Formula & Symmetry & Theory & Result \\
\hline
alpha-MnSe & Fm-3m & DFT (PBE) & maximum local magnetic moment 4.16 Bohr magnetons; saturation magnetization 0.00 T; energetic preference for ferromagnetism over the lowest-lying alternative ordering -125 meV per magnetic atom \\
TiMnBeO₄ & Imma & r²SCAN+U & calculated energy band gap 0.40 eV \\
Fe₂O₃H₂Cl₂ & C2/m & r²SCAN+rVV10 & net spin moment 0.00 μB per atom \\
BaCu2Te2 & I4/mmm & r2SCAN meta-GGA & calculated energy band gap 0.40 eV \\
MnKHO & Cc & r²SCAN+rVV10 & net spin moment 0.00 μB per atom \\
KNbAs₂O₈ & R-3 & r²SCAN+rVV10 & cell volume per atom 14.5 Å3/atom \\
Mn₂TbGe₂ & I4/mmm & DFT (PBE) & cell volume per atom 16.9 Å3/atom \\
CuCsCl₃ & Pbcn & DFT (PBE) & ΔH_f -1.17 eV atom⁻¹ \\
Lu₃GeO₅N & Cmc2₁ & DFT (PBE) & ΔH_f -2.69 eV atom⁻¹ \\
MgBe2H6 & Cm & r²SCANh & cell volume per atom 9.7 Å3/atom \\
MoCrLiF₆ & C2/c & DFT (PBE) & cell volume per atom 12.5 Å3/atom \\
Er2Yb2Mg3 & I4/mmm & DFT (PBE) & cell volume per atom 28.7 Å3/atom \\
IrTe6F3 & R-3c & r²SCAN+rVV10 & cell volume per atom 26.4 Å3/atom \\
NbKSe₂ & P-6m2 & HSE06 hybrid DFT & calculated direct gap E_g^dir 1.42 eV \\
BiBaRb & P6₃/mmc & r²SCAN+rVV10 & bulk modulus K 23 GPa \\
Ag₂Sr₄C₆Se₅ & P321 & r²SCAN+rVV10 & density 4.89 g/cm³; energy above the lowest-energy combination of other phases 50 meV atom⁻¹; cohesion energy 5.44 eV atom⁻¹; density of states at the Fermi level 0.00 per eV per atom \\
NiCs₄O₂Cl₃ & P2₁/m & r²SCAN+U & density 3.60 g/cm³; energy above the lowest-energy combination of other phases 31 meV atom⁻¹ \\
Ag₃Cs₂Se₂Cl & R-3m & DFT (PBE) & calculated direct gap E_g^dir 2.20 eV \\
TiAlLiO₄ & Imma & r2SCAN meta-GGA & ΔH_f -3.09 eV atom⁻¹ \\
RePbO₄Cl & Pmn2₁ & r2SCAN meta-GGA & O p-orbital contribution to the top of the valence band 22 % \\
LiMn3Te4 & P-3m1 & r2SCAN meta-GGA & cell volume per atom 24.4 Å3/atom \\
RbCd4As3 & P4/mmm & r²SCAN+rVV10 & density 5.96 g/cm³; cohesion energy 2.24 eV atom⁻¹ \\
AcMgAgP2 & P3m1 & r2SCAN meta-GGA & density 5.96 g/cm³; energy above the lowest-energy combination of other phases -15 meV atom⁻¹; cohesion energy 3.98 eV atom⁻¹ \\
PtBaO₃ & P6₃/mmc & HSE06 hybrid DFT & calculated direct gap E_g^dir 3.76 eV \\